Q: What does ωB97M-V//ωB97X-D3(BJ) give for the gas-phase abstraction Rh(acac)(cod) + OH → Rh(cyclo[CH2CH2CHCHCH2CHCHCH])(acac) + H2O (acac: acetylacetonate, cod: 1,5-cyclooctadiene) (remark: this method missed its lab check on transition metals' reaction enthalpies)?
A: The enthalpy change from reactants to products at 298 K is -120.4 kJ/mol, the reaction Gibbs energy ΔrG at 100 °C and 1 bar is -129.0 kJ/mol, the reaction Gibbs energy ΔrG at 200 °C and 1 bar is -131.3 kJ/mol, the reaction Gibbs energy ΔrG at 300 °C and 1 bar is -133.7 kJ/mol and the reaction Gibbs energy ΔrG at 400 °C and 1 bar is -136.1 kJ/mol.

Q: What does RPBE//rev-vdW-DF2 give for the reaction Al(CH3CH(CH2)CH3)Cl2* → AlCl2* + CH3CH(CH2)CH3* on Al/Rh-terminated RhAl(110) (remark: an earlier saddle may be higher)?
A: The barrier height from the adsorbed reactant to the transition state is 0.41 eV and the ETS relative to the gas-phase reactant is -0.23 eV.

Task: estimate the PBEsol on rescaled r²SCAN geometries (VASP) result for Sb_Si at a triple Shockley stacking fault (3SSF) of type (5,3) on (0001) in silicon carbide [P6₃mc] (4H host, Zhdanov sequence running toward the Si-terminated surface, +1 charge state, energy zero at its bulk hexagonal site on the polar SF's lower-energy side) (remark: not checked against measurements; uncertain by about 0.01 eV from the potential step across the fault).
Answer: E_site (cubic stacking, 0.9 Å from the fault midplane toward the anion face) 0.181 eV, site energy at 1.6 Å from the fault center toward the cation face (hexagonal stacking) 0.193 eV and E_site (cubic stacking, 3.5 Å from the fault midplane toward the anion face) 0.112 eV

Task: estimate the r2SCAN result for a W vacancy paired with a W vacancy in tungstenite (tungsten disulfide) [P6₃/mmc] (2H stacking, cell parameters taken from experiment, defect charge 0).
Answer: Bader effective charge of an individual S atom at a distance of 0.9 Å from the defect center -0.15 e, Bader effective charge of an individual S atom at a distance of 1.8 Å from the defect center -0.21 e, Bader effective charge of an individual W atom at a distance of 2.5 Å from the defect center 1.49 e, Bader effective charge of an individual S atom at a distance of 2.8 Å from the defect center -0.60 e, Bader effective charge of an individual S atom at a distance of 3.0 Å from the defect center -0.63 e and Bader effective charge of an individual S atom at a distance of 3.3 Å from the defect center -0.56 e

Q: What does r2SCAN give for aluminum [Fm3̄m] (isotropic in-plane tensile strain, (110) orientation, out-of-plane lattice spacing optimized) (remark: past the first instability in r2SCAN)?
A: The true stress averaged over the two in-plane directions at ε_biax = 14% is 12.2 GPa, the true stress averaged over the two in-plane directions at ε_biax = 16% is 12.5 GPa, the true stress averaged over the two in-plane directions at ε_biax = 18% is 12.6 GPa, the true stress averaged over the two in-plane directions at ε_biax = 20% is 12.6 GPa and the true stress averaged over the two in-plane directions at ε_biax = 22% is 12.4 GPa.

Q: What does LAK on r²SCAN geometries give for an O atom (bonded to 2 In and 2 Zn; 3.18 Å from the defect) at an O vacancy holding two H (charge 0; as two H on metals; the missing O was bonded to 2 In and 2 Zn; nearest metals Zn at 2.0 Å, In at 2.1 Å, In at 2.2 Å, Zn at 2.5 Å and Zn at 3.4 Å) in amorphous oxide with a metal composition of In:Ga:Zn = 2:1:1 (remark: such values missed their lab check; a learned potential made the glass)?
A: The ¹⁷O NMR quadrupolar coupling parameter C_Q is -3.48 MHz.

Q: What does r2SCAN give for a Zn atom (bonded to 4 O; 3.23 Å from the defect) at an O vacancy holding two H (charge 0; as two H on metals; the missing O was bonded to 2 Ga and 1 Zn; nearest metals Zn at 1.9 Å, Ga at 1.9 Å, Ga at 2.1 Å, Ga at 3.0 Å and Ga at 3.1 Å) in amorphous oxide with a metal composition of In:Ga:Zn = 1:1:4 (remark: not checked against measurements; a learned potential made the glass; includes a lasting rearrangement of the glass; with the core hole its sign may differ)?
A: The initial-state Zn 1s binding energy relative to the average for zinc in the defect-free film is 0.20 eV and the initial-state Zn 1s core-level binding energy shift relative to the same atom in the defect-free structure is 0.17 eV.

Task: estimate the PBE0-D3(BJ)//ωB97X-D3(BJ) result for the gas-phase dissociative ionization e⁻ + OPh → Ph + O⁺ + 2 e⁻ (parent molecule: phenoxyl radical) (remark: not checked against measurements).
Answer: minimum energy thermochemically required for the reaction at 0 K 19.27 eV

Q: What does B2GP-PLYP-D3(BJ)//ωB97X-D3(BJ) give for the gas-phase dissociative electron attachment e⁻ + Mg(OAc)2 → Mg(OAc) + OAc⁻ (remark: not checked against measurements)?
A: The minimum energy thermochemically required for the reaction at 0 K is 2.37 eV.

Task: estimate the PBE0-D3(BJ)//ωB97X-D3(BJ) result for gaseous Ir(SiH3)(CO)2 (name: dicarbonyl(silyl)iridium) (remark: not checked against measurements).
Answer: IP_vert 8.49 eV, adiabatic IP 8.02 eV, vertical electron affinity (VEA) 1.65 eV, adiabatic EA 1.95 eV and anion VDE 2.14 eV

Task: estimate the r2SCAN result for interstitial N at the (011) twin boundary in NiSi with the MnP structure (one solute per 0.66 nm² of boundary area) (remark: not checked against measurements).
Answer: Rice-Wang strengthening energy per solute atom (positive = strengthening, negative = embrittling), solute left at its as-cleaved site -1.63 eV, segregation-induced change in ideal work of fracture per unit area, solute staying at its as-cleaved site -0.39 J m-2 and interstitial free-surface segregation energy relative to bulk NiSi, solute left where the cleavage places it (negative when bound) -1.88 eV

Q: What does LAK on r²SCAN geometries give for an O atom (bonded to 3 Ga; 2.96 Å from the defect) (the lower in coupling of 2 such) at an O vacancy (charge 0; the missing O was bonded to 3 Ga; nearest metals Ga at 1.2 Å, Ga at 1.9 Å, Ga at 2.5 Å, Ga at 3.3 Å and Ga at 3.4 Å) in Ga₂O₃ with an amorphous structure (remark: such values missed their lab check; a learned potential made the glass; includes a lasting rearrangement of the glass)?
A: The ¹⁷O NMR quadrupolar coupling parameter C_Q is 4.99 MHz.

Q: What does r²SCAN+rVV10 give for Cd-doped m-Hf₀.₅Zr₀.₅O₂ (P21/c), 3.12 cat% Cd, with 1.56% compensating O vacancies (unstressed, disorder represented by a single Zr₁₆Hf₁₅CdO₆₃ quasirandom cell)?
A: The density ρ is 7.840 g/cm^3 and the effective phonon frequency of the polar modes is 346 cm-1.

Q: What does RPBE give for RhAl(110)/SiO₂(0001) coincidence interface (α-quartz, O-terminated), Si on Rh site (A = 1.25 nm² per solute, coincidence lattice of 10:6 surface meshes, azimuthal rotation 0°, SiO₂ strained by 0.9% and -1.1%) (remark: the same calculation in r2SCAN missed its lab check; an idealized interface, with no sites tried inside the SiO2; the partner has distorted; the conductor would break within itself first; the fracture surfaces are metastable; the bare oxygen-rich face may have a lower form)?
A: The Rice-Wang change in work of separation per solute atom, solute on the RhAl fracture surface (negative if embrittling) is 1.23 eV.

Q: What does transition-state theory on ωB97M-V//r²SCAN+rVV10 give for the reaction HfCl4 → HfCl3* + Cl* on amorphous Al2O3 with 7.2 OH per nm² (1.11 nm² cell, gas at 10 Pa) (remark: r2SCAN+rVV10 missed its lab check on sticking probabilities; includes a surface proton's move; one patch of a glass that a learned potential made; other bonds change too; the product can fall back, so it assumes a further step that takes 1 s; the product is barely a minimum; the slab has a lower form)?
A: The lg(r_net / s⁻¹) per site, competing pathways excluded, T = 150 °C is -1.7, the lg(r_net / s⁻¹) per site, competing pathways excluded, T = 250 °C is -1.4, the lg(r_net / s⁻¹) per site, competing pathways excluded, T = 350 °C is -1.2 and the lg(r_net / s⁻¹) per site, competing pathways excluded, T = 450 °C is -1.0.

Q: What does LDA on r²SCAN+rVV10 geometries give for a shorted capacitor of wurtzite Al0.67Sc0.33N (0001) between Al-ended CoAl(001) electrodes (8 cation planes thick, ordered alloy with zigzag chains of the rarer cation, CsCl-type CoAl strained to fit the film, abrupt single-domain model) (remark: the same calculation in r2SCAN+rVV10 missed its lab check; sensitive to spin; includes any change in the interface's bonding)?
A: The n-type SBH difference between polarization states (away from minus toward the electrode) is -0.79 eV.